DFT (PBEsol) predicts that rhombohedral OsNbLi2S6 [R-3] has a ΔH_f of -0.65 eV atom⁻¹. PBE+D4 gives monoclinic Cu7NaO4 [C2/m] a CBM effective mass of 1.60 m_e. rev-vdW-DF2 gives HfReS2Se2 [P-6m2] (+2.4% biaxial strain in the (0001) plane) a cell parameter a of 3.525 angstrom, a lattice constant c of 12.27 angstrom, a ρ_calc of 7.381 g/cc, an average nearest-neighbor distance of 2.563 angstrom, a shortest Se–neighbor distance in the first coordination shell of 2.661 angstrom and a first-shell Se bond distance (max.) of 2.661 angstrom. DFT (r2SCAN) gives rhombohedral indium(III) antimonide (InSb) [R-3m] an electronic DOS in a window of about ±0.2 eV centered on the Fermi energy of 0.530 states/eV per atom and an average Fermi velocity of 12.66 10⁵ m/s. PET-OMat-S (machine-learned potential) gives cubic TiGe [F-43m] an atomic volume of 25.0 Å³/atom. HSE06@PBE gives a two-dimensional structure of GeBiSbS4 (biaxial strain ε_∥ = +1%) a calculated electronic band gap of 1.10 eV. DFT (PBE) predicts that tetragonal Al8CoLu2 [P4/mmm] ([100]–[001] shear strain: +2.25%) has an electronic DOS in a window of about ±0.4 eV centered on the Fermi energy of 0.316 states/eV per atom. DFT (PBEsol) predicts that R-phase BFO (+2% strain applied along the [0001] axis) (remark: not the ground state) has a calculated electronic band gap of 0.00 eV. DFT (PBEsol) predicts that Hf2Zr3TiN6 [Cm] (+1.5% biaxial strain in the (001) plane, other dimensions held) has an average nearest-neighbor distance of 2.223 angstrom, a shortest N–neighbor distance in the first coordination shell of 2.188 angstrom and a first-shell N bond distance (max.) of 2.326 angstrom. MEAM (force field) predicts that Mn2Fe3Co3 [Pmm2] has a compression modulus of 199 GPa. DFT (PBE) gives trigonal VHfBa2S6 [P-3m1] a ΔH_f of -1.75 eV atom⁻¹. DFT (PBE) predicts that Nb3Au [Pm-3n] has an electronic DOS in a window of about ±0.2 eV centered on the Fermi energy of 1.402 states/eV per atom.